DFT results

| Compound | Space group | Case | Theory | Remark | Static dielectric constant |
|---|---|---|---|---|---|
| chalcopyrite CuGaTe₂ | I4̄2d | - | PBEsol+U | doubtful | 13.8 |
| ordered Ba₀.₅Sr₀.₅CaZnTe₃ | Amm2 | - | r2SCAN+D3(BJ) | - | 13.3 |
| Mg₃ScGaO₆ | R3m | - | r2SCAN+D3(BJ)-ATM | - | 11.0 |
| InAl3PAs3 | Pmm2 | -3% uniaxial strain along [010], other dimensions held | GGA-PBEsol | doubtful | 12.2 |